First-principles data

zinc(II) oxide (ZnO), point defect Ce$_\text{Zn}$ / DD-RSH-CAM (remark: a further charge may be stable; not checked against measurements) / highest stable charge q 2 e / lowest stable defect charge state 0.00 e
TiI2 adsorbed on Al-terminated γ-TiAl(110) / rev-vdW-DF2 / net Bader charge of the adsorbate -0.30 e / ΔΦ (after minus before adsorption) at one adsorbate per 1.37 nm² 0.18 eV / highest adsorbate normal-mode frequency (harmonic approximation) 258 cm-1
Mo(110) with adsorbed CH$_3$CHCHC(CH$_3$)O / detailed balance with unit sticking on r²SCAN+rVV10//rev-vdW-DF2 (remark: the same calculation in rev-vdW-DF2 missed its lab check on binding energies) / log10 of the rate constant for desorption in s⁻¹ at 200 °C -17.2 / log10 of the rate constant for desorption in s⁻¹ at 300 °C -10.8 / log10 of the rate constant for desorption in s⁻¹ at 400 °C -6.3
4H-carborundum, point defect Cd$_\text{Si}$, minimum-energy configuration at every charge state / DFT-HSE06 (remark: not checked against measurements) / minimum eigenvalue of the elastic dipole tensor P(q = -1), electron chemical potential at the VBM (positive for a defect that expands the host) 9.7 eV / intermediate principal component of the defect elastic dipole in charge state -1, Fermi energy at the valence-band maximum, positive for a defect that expands the host 16.2 eV / maximum eigenvalue of the elastic dipole tensor P$_{ij}$ for q = -1 and E$_F$ = E$_{VBM}$ (positive = expansive) 20.9 eV
bare W(110) surface, C atom (bonded to 3 H and C) of intact adsorbed HexSH, areal coverage of 0.88 per square nanometer / r²SCAN on r²SCAN+rVV10 geometries (remark: at best metastable, as a reacted form is lower) / ground-state q$_{Bader}$(C) -0.01 e / Bader charge of C with the core hole (hole charge included) -1.11 e / number of electrons gained by the adsorbate on core-hole formation from Bader analysis, which overestimates the charge transfer 0.33
CHCHCHCCHCH* fragmentation step giving CHCHCHC* + C$_2$H$_2$* on an Ru(10$\bar{1}$1) slab / RPBE//rev-vdW-DF2 (remark: not checked against measurements) / ΔE$_{rxn}$ (species adsorbed separately) -0.66 eV
sphalerite-type Al$_{0.67}$Sc$_{0.33}$N with Ga occupying 50% of the cation sublattice, relaxed lattice parameters and positions (zero stress), one Ga$_{24}$Sc$_{16}$Al$_8$N$_{48}$ SQS, no configurational averaging / r²SCAN+rVV10 (remark: the same calculation in HSE06 missed its lab check) / calculated bandgap (counting any defect levels) 3.26 eV
amorphous InGaZnO_x (In/Ga/Zn molar ratio 1/1/2), In atom (bonded to 6 O at 2.10 to 2.39 Å), melt-quench model no. 1, without defects / r²SCAN with semicore states (remark: such values missed their lab check, which had only other elements; a learned potential made the glass) / ¹¹⁵In nuclear quadrupole coupling constant (C_Q) -120 MHz
hydroxylated (111) surface of bixbyite Y$_2$O$_3$ with 3.1 bridging OH groups per nm², following adsorption of 2.1 HF per nm², reaction HF(g) → HF(surface, split or whole), surface area of 1.94 nm² per cell / rev-vdW-DF2//r²SCAN+rVV10 (remark: not checked against measurements) / average reaction energy from zero to this coverage -2.16 eV / mean energy change of the reaction on going from 1.0 nm⁻² to this coverage -2.17 eV
reaction acac* → CH3CCHC(CH3)O* + O* on Al-terminated θ-CuAl2(001), acac: acetylacetonate / rev-vdW-DF2 (remark: this method missed its lab check; the surface itself rearranges) / forward barrier E$_a$,fwd, referenced to the adsorbed reactant 0.16 eV
S diffusion away from the bulk at the Al-terminated RuAl(100) surface, 1.4 S atoms/nm², from the most stable subsurface site within 2.15 Å of the surface to the most stable surface site / RPBE on rescaled rev-vdW-DF2 geometries (remark: not checked against measurements; a host atom moved far off its site; metastable, as a structure with a displaced host atom lies over 1 eV lower; the saddle leads to a state with a displaced host atom) / overall activation barrier E$_a$ (not ZPE-corrected) 0.60 eV
rhombohedral BaTiO3 in R3m, interstitial Cu, with the pure elements as reservoirs / r²SCAN with HSE06 band edges (remark: a lower state may be missing; not checked against measurements) / E$_{form}$ (E$_F$ at midgap) 2.73 eV / most stable charge state with the Fermi level at midgap 2 e
yttrium-doped Hf$_{0.5}$Zr$_{0.5}$O$_2$ in the polar Pca2_1 phase, Y on 6.25% of cation sites with compensating V_O on 1.56% of O sites, coherently strained (001) film, 0% biaxial, disorder represented by one Hf$_{15}$Zr$_{15}$Y$_2$O$_{63}$ quasirandom cell, single ferroelectric domain, 1-axis long, 3-axis parallel to the fluorite-referenced polarization / DFT-r2SCAN (remark: not checked against measurements) / elastic modulus C11 354 GPa / elastic modulus C22 385 GPa / elastic modulus C33 383 GPa / elastic modulus C23 127 GPa / elastic modulus C13 108 GPa / elastic modulus C12 140 GPa
wurtzite Al$_{0.75}$Sc$_{0.25}$N co-doped with Si on 4.17% of cation sites and C on 4.17% of anion sites, relaxed lattice parameters and positions (zero stress), one Al$_{34}$Sc$_{12}$Si$_2$C$_2$N$_{46}$ SQS, no configurational averaging / r²SCAN+rVV10 / average effective coordination number of N 3.8 / mean bond length at N sites 1.927 angstrom / average effective coordination number of C 3.9 / mean bond length at C sites 1.925 angstrom
clean InP(001) with the (2×4) mixed-dimer reconstruction, reaction PH2C(CH3)3(g) → PHC(CH3)3* + H* (dissociative adsorption; PHC(CH3)3 goes to the In atom and H to the P atom) at the two atoms of one dimer (bare In and bare P), A = 2.77 nm² per surface cell / r²SCAN+rVV10 / QTAIM (Bader) charge of the reacting In atom at the transition state 0.47 e / QTAIM (Bader) charge of the reacting H atom at the transition state 0.05 e
amorphous InGaZnO_x (In/Ga/Zn molar ratio 1/3/2), In atom (bonded to 5 O and 1 H; to 5 O without the defect; 1.82 Å from the defect) at an O vacancy holding one H (charge -1; as H on metal; the missing O was bonded to 1 In and 2 Ga; nearest metals Ga at 1.5 Å, Ga at 1.7 Å, In at 2.7 Å, Zn at 3.1 Å and In at 3.5 Å) / LAK on r²SCAN geometries (remark: such values missed their lab check, which had only other elements; a learned potential made the glass; metals trap two of the electrons, and in HSE06 such forms are almost never as stable as charge +1) / ¹¹⁵In nuclear quadrupole coupling constant (C_Q) -184 MHz
Sc+Nb co-substituted ZrO$_2$ with the tetragonal P42/nmc structure (cation-site fractions: 6.25% Sc, 6.25% Nb), relaxed lattice parameters and positions (zero stress), one Zr$_{28}$Sc$_2$Nb$_2$O$_{64}$ SQS, no configurational averaging / HSE06 on r²SCAN+rVV10 geometries (remark: the same calculation in r2SCAN+rVV10 missed its lab check) / ΔE relative to the polar Pca2_1 phase 30.2 meV per formula unit
h-boron nitride, (H$_\text{i}$–H$_\text{i}$) defect complex, at the measured lattice, charge +1, spin 1/2, about Cs symmetry, nucleus: B with 3 N at 1.44 to 1.45 Å, 3.03 Å from the atom with the most spin, mean of 2 alike / DFT-HSE06 (remark: this charge is never the stable one; in a test radical the isotropic part was over 25% off the all-electron value) / a$_{iso}$(¹¹B) -5.42 MHz / dipolar hyperfine coupling T of ¹¹B (A∥ = a$_{iso}$ + 2T) 0.97 MHz
the gas-phase reaction WO2I2 + SiH4 → WO2HI + SiH3I / r²SCAN-D4//PBE0-D3(BJ) (remark: not checked against measurements) / H$_{TS}$ − ΣH(separated reactants) at 298 K, one step 109.3 kJ/mol
gaseous PdCl2(PMe3), name: dichloro(trimethylphosphine)palladium / ωB97M-V//ωB97X-D3(BJ) (remark: not checked against measurements) / vertical ionization energy 8.87 eV / adiabatic ionization energy 8.67 eV / vertical first electron affinity 1.41 eV / adiabatic electron affinity 2.05 eV / VDE of the anion 2.58 eV
amorphous oxide of In and Zn in the atomic ratio 1:3, O atom (bonded to 2 In and 2 Zn; 2.59 Å from the defect) at interstitial H (charge -1; as H on metal; nearest metals Zn at 1.7 Å, Zn at 1.7 Å, Zn at 2.5 Å, Zn at 2.7 Å and Zn at 2.8 Å) / DFT-r2SCAN (remark: such values missed their lab check; a learned potential made the glass; usually not the lowest form at this charge) / ¹⁷O quadrupolar coupling constant C_Q -2.86 MHz / electric-field-gradient (EFG) asymmetry η 0.15
free-standing ZrO$_2$ slab (parent phase: tetragonal P42/nmc, orientation: (110), cation layers: 6), top and bottom surfaces each with 4 H$_2$O added per 26 Å², Miller indices of the 3.6 × 3.6 × 5.2 Å cell / r²SCAN on r²SCAN+rVV10 geometries (remark: not checked against measurements; some molecules are loosely bound and turn easily; sensitive to the arrangement of H) / absolute vacuum-level difference between the two surfaces 0.00 eV
NH$_3$ on clean Co(0001), molecular adsorption, coverage 1.19 nm⁻² / r²SCAN+rVV10 / E$_{def}$(surface) 0.12 eV / ΔE$_{def}$ of the adsorbate 0.01 eV / interaction term of the adsorption energy, with adsorbate and surface in their deformed geometries -1.11 eV / nonlocal correlation contribution to the adsorption energy (dispersion) -0.17 eV / zero-point energy change upon adsorption (ΔZPE) 0.10 eV / harmonic wavenumber of the highest-frequency adsorbate mode 3543 cm-1
Si in Fd-3m, ordered alloy with Se on 1 of 16 Si sites, neutral Si15Se cell of symmetry F-43m, in shear on (111) along [11-2], other stresses relaxed / DFT-r2SCAN / elastic strain energy per atom at a shear strain of 21% 75.8 meV/atom / elastic strain energy per atom at a shear strain of 24.5% 100.9 meV/atom / elastic strain energy per atom at a shear strain of 28% 129.4 meV/atom / elastic strain energy per atom at a shear strain of 31.5% 161.0 meV/atom / elastic strain energy per atom at a shear strain of 35% 194.4 meV/atom / elastic strain energy per atom at a shear strain of 36.8% 211.0 meV/atom
the gas-phase dissociative ionization e⁻ + RuF2(OH) → RuF2⁺ + OH + 2 e⁻ / PBE0-D3(BJ)//ωB97X-D3(BJ) (remark: not checked against measurements) / E$_{th}$ (thermochemical, 0 K) 12.73 eV
amorphous Ga-Zn oxide (Ga:Zn = 5:1), O atom (bonded to 3 Ga; to 4 Ga without the defect; 2.40 Å from the defect) at an O vacancy holding two H (charge +2; as one H on metal and a hydroxyl; the missing O was bonded to 2 Ga and 2 Zn; nearest metals Ga at 1.8 Å, Zn at 2.2 Å, Ga at 2.3 Å, Zn at 2.5 Å and Ga at 3.2 Å) / DFT-r2SCAN (remark: such values missed their lab check; a learned potential made the glass) / ¹⁷O quadrupolar coupling constant C_Q 5.43 MHz / electric-field-gradient (EFG) asymmetry η 0.08
amorphous oxide of In and Ga in the atomic ratio 1:5, Ga atom (bonded to 5 O at 1.85 to 2.06 Å), melt-quench model no. 2, without defects / LAK on r²SCAN geometries (remark: such values missed their lab check; a learned potential made the glass) / ⁷¹Ga quadrupolar coupling constant C_Q -20.3 MHz
gas-phase dissociative electron attachment e⁻ + TaCl4(dmp) → TaCl4⁻ + dmp, dmp: 3-dimethylaminopropyl / r²SCAN-D4//ωB97X-D3(BJ) (remark: not checked against measurements; a ground state's spin is unsure) / E$_{th}$ (thermochemical, 0 K) 1.32 eV
amorphous Si$_3$N$_4$ film surface with NH$_2$ and NH site densities of 4.3 and 4.3 nm⁻², respectively, reaction Ru(tmm)(CO)3 → Ru(tmm)(CO)2* + CO (Ru(tmm)(CO)3 = tricarbonyl(trimethylenemethane)ruthenium) at a full inhibitor layer of acetic acid (bound by AcOH + NH2* → C2H3O2* + NH3; 4.3 per nm²), less one molecule per cell,, 1.16 nm² periodic slab, gas held at 10 Pa / transition-state theory on r²SCAN+rVV10 (remark: not checked against measurements; its edge-sharing tetrahedra may be unusually reactive; one patch of a glass that a learned potential made; the slab has a lower form; with estimated vibrations) / Arrhenius activation energy at 250 °C, relative to the adsorbed state 1.69 eV / log10(A / s⁻¹) for the reaction from the adsorbed state at 250 °C 13.5 / log10 k$_{fwd}$ (k$_{fwd}$ in s⁻¹, adsorbed reactant) at 250 °C -2.8 / log k$_b$ (base 10, backward reaction, s⁻¹) at 250 °C 8.3 / lg of the reactive collision probability at the surface at 250 °C -14.7
reaction CuCl* + Zn* → ZnCl* + Cu* on Cu(111) / harmonic transition-state theory on optB88-vdW//rev-vdW-DF2 (remark: the same calculation in rev-vdW-DF2 missed its lab check on barriers; the saddle is only one stage's, and another may be higher; DFT didn't follow the whole path) / common logarithm of the rate constant of the back reaction in s⁻¹ per site, at 300 °C and unit coverages 11.8
interstitial F at the (211) twin grain boundary in C11b MoSi$_2$, area per solute atom of 0.85 nm² / DFT-r2SCAN (remark: not checked against measurements) / change in Griffith work of interfacial separation per solute atom (Rice-Wang, negative if embrittling), solute kept at the site where cleavage finds it -3.64 eV / change in work of separation per area, solute retained at the site exposed by cleavage -0.68 J m⁻² / free-surface segregation energy from an interstitial site in bulk MoSi$_2$ (negative if bound), solute left where the cleavage finds it -6.71 eV
bilayer of WSSe (S-W-Se from the bottom) on WSSe (Se-W-S from the bottom) in AbA CbC stacking, anion positions in capital letters, lowest atomic plane first / optB86b-vdW (remark: not checked against measurements; sensitive to the choice of valence shells) / energy relative to AbA BaB stacking 11.68 meV per unit cell / vdW gap d$_{vdW}$ (atomic plane to atomic plane) 3.081 angstrom